[r2SCAN+D4] Ag3Cu3O2 (P1) (remark: doubtful: it includes the strain energy of another functional's geometry): energy of mixing from Ag3O and Cu3O in the P-31m structure = 28.95 meV/atom